Crystal, Space group, System, Theory, Cell volume per atom [Å3/atom]
MgCuIn intermetallic, F-43m, -, PBEsol, 19.7
SiSTe, R-3m, -0.75% (0001) biaxial strain, HSE06+D3(BJ), 20.8